DFT results

VB3 in R-3m by DFT (PBEsol) (remark: without LO-TO splitting) -> maximum zone-center phonon frequency (no LO-TO splitting) 1012 cm^-1
Nb-V-W compound Nb<sub>5</sub>VW<sub>4</sub> in #123 by SevenNet-0 (machine-learned potential) (remark: without LO-TO splitting) -> maximum zone-center phonon frequency (no LO-TO splitting) 231 cm^-1
Co-Pd-Zn compound CoPdZn<sub>2</sub> in #123 by PET-OMat-S (machine-learned potential) (remark: without LO-TO splitting) -> maximum zone-center phonon frequency (no LO-TO splitting) 232 cm^-1
scandium iron selenide (Sc<sub>6</sub>FeSe<sub>2</sub>) in #189 by PET-OMat-S (machine-learned potential) (remark: without LO-TO splitting) -> maximum zone-center phonon frequency (no LO-TO splitting) 252 cm^-1
Hf4ZrC5 in I4/mmm by DFT (PBEsol) (remark: without LO-TO splitting) -> maximum zone-center phonon frequency (no LO-TO splitting) 608 cm^-1
MgHf2Zr in P4mm by DFT (PBEsol) (remark: without LO-TO splitting) -> maximum zone-center phonon frequency (no LO-TO splitting) 225 cm^-1
Fe-Co-Ni compound FeCo<sub>3</sub>Ni<sub>3</sub> in #176 by DFT (PBEsol) (remark: without LO-TO splitting) -> maximum zone-center phonon frequency (no LO-TO splitting) 308 cm^-1
Ti-Mo-Al compound TiMoAl<sub>2</sub> in #44 by DFT (PBEsol) (remark: without LO-TO splitting) -> maximum zone-center phonon frequency (no LO-TO splitting) 366 cm^-1
manganese nickel sulfide (MnNiS<sub>4</sub>) in #12 by rVV10 (remark: without LO-TO splitting) -> maximum zone-center phonon frequency (no LO-TO splitting) 330 cm^-1
vanadium silver sulfide (V<sub>3</sub>AgS<sub>6</sub>) in #148 by PET-OMat-S (machine-learned potential) (remark: without LO-TO splitting) -> maximum zone-center phonon frequency (no LO-TO splitting) 407 cm^-1
W-Ni compound WNi<sub>2</sub> in #191 by MACE-MPA-0 (machine-learned potential) (remark: without LO-TO splitting) -> maximum zone-center phonon frequency (no LO-TO splitting) 281 cm^-1
Sc2SiS in R-3m by PET-OMat-S (machine-learned potential) (remark: without LO-TO splitting) -> maximum zone-center phonon frequency (no LO-TO splitting) 364 cm^-1
Hf-Ti-Zn compound Hf<sub>4</sub>TiZn<sub>5</sub> in #123 by DFT (PBEsol) (remark: without LO-TO splitting) -> maximum zone-center phonon frequency (no LO-TO splitting) 238 cm^-1
niobium nickel silicide (NbNiSi<sub>2</sub>) in #129 by MACE-MPA-0 (machine-learned potential) (remark: without LO-TO splitting) -> maximum zone-center phonon frequency (no LO-TO splitting) 361 cm^-1
barium palladium phosphide (BaPdP) in #194 by DFT (PBEsol) (remark: without LO-TO splitting) -> maximum zone-center phonon frequency (no LO-TO splitting) 283 cm^-1
PbSbO<sub>2</sub>I in #11 by DFT (PBEsol) (remark: without LO-TO splitting) -> maximum zone-center phonon frequency (no LO-TO splitting) 540 cm^-1
Rb2PdCl3I in Amm2 by PET-OMat-S (machine-learned potential) (remark: without LO-TO splitting) -> maximum zone-center phonon frequency (no LO-TO splitting) 306 cm^-1
copper manganese telluride (Cu<sub>4</sub>MnTe<sub>4</sub>) in #121 by PET-OMat-S (machine-learned potential) (remark: without LO-TO splitting) -> maximum zone-center phonon frequency (no LO-TO splitting) 197 cm^-1
Au5Ag2Al in Pbam by PET-OMAD-S (machine-learned potential) (remark: without LO-TO splitting) -> maximum zone-center phonon frequency (no LO-TO splitting) 254 cm^-1
La-Y-Ag-Zn compound LaYAgZn in #99 by PET-MAD-S 1.6 (machine-learned potential) (remark: without LO-TO splitting) -> maximum zone-center phonon frequency (no LO-TO splitting) 137 cm^-1
Sr-Sn-Bi compound Sr<sub>4</sub>Sn<sub>2</sub>Bi<sub>5</sub> in #10 by MACE-MPA-0 (machine-learned potential) (remark: without LO-TO splitting) -> maximum zone-center phonon frequency (no LO-TO splitting) 126 cm^-1
CaNi2Cu4 in I4/mmm by MACE-MPA-0 (machine-learned potential) (remark: without LO-TO splitting) -> maximum zone-center phonon frequency (no LO-TO splitting) 243 cm^-1
YRuZn2 in I4/mmm by PET-OMat-S (machine-learned potential) (remark: without LO-TO splitting) -> maximum zone-center phonon frequency (no LO-TO splitting) 228 cm^-1
Mg-Hf-Ni compound MgHf<sub>2</sub>Ni<sub>2</sub> in #127 by DFT (PBEsol) (remark: without LO-TO splitting) -> maximum zone-center phonon frequency (no LO-TO splitting) 271 cm^-1
lithium calcium silver phosphide (Li<sub>2</sub>CaAg<sub>2</sub>P<sub>2</sub>) in #166 by PET-OMat-S (machine-learned potential) (remark: without LO-TO splitting) -> maximum zone-center phonon frequency (no LO-TO splitting) 383 cm^-1
Ti-Zn-Al compound Ti<sub>3</sub>ZnAl<sub>2</sub> in #123 by PET-OMat-S (machine-learned potential) (remark: without LO-TO splitting) -> maximum zone-center phonon frequency (no LO-TO splitting) 292 cm^-1
BaNiGe in P4/nmm by PET-OMat-S (machine-learned potential) (remark: without LO-TO splitting) -> maximum zone-center phonon frequency (no LO-TO splitting) 242 cm^-1
ZnSiSb2 in I-42d by DFT (PBEsol) (remark: without LO-TO splitting) -> maximum zone-center phonon frequency (no LO-TO splitting) 337 cm^-1
LaPdAuAg in R3m by DFT (PBEsol) (remark: without LO-TO splitting) -> maximum zone-center phonon frequency (no LO-TO splitting) 179 cm^-1
HfCoNiGa in F-43m by DFT (PBEsol) (remark: without LO-TO splitting) -> maximum zone-center phonon frequency (no LO-TO splitting) 206 cm^-1
scandium iron indium germanide (Sc<sub>3</sub>FeIn<sub>3</sub>Ge<sub>2</sub>) in #189 by DFT (PBEsol) (remark: without LO-TO splitting) -> maximum zone-center phonon frequency (no LO-TO splitting) 261 cm^-1
Nb-Ru compound NbRu<sub>5</sub> in #65 by PET-OMat-S (machine-learned potential) (remark: without LO-TO splitting) -> maximum zone-center phonon frequency (no LO-TO splitting) 222 cm^-1